Calculated properties

compound & symmetry & system & method & result \\
\hline
Hf$_{2}$Zr$_{3}$Se$_{10}$ (hafnium zirconium selenide) & C2/m, monoclinic & ultrathin sheet, 1 layer & HSE06+D3 & energy of cleavage 0.25 J/m2 \\
Nb$_{2}$PdPtGe$_{2}$ (niobium palladium platinum germanide) & Pmc2$_{1}$, orthorhombic & - & DFT (r2SCAN) & atomic volume 15.9 A^3/atom \\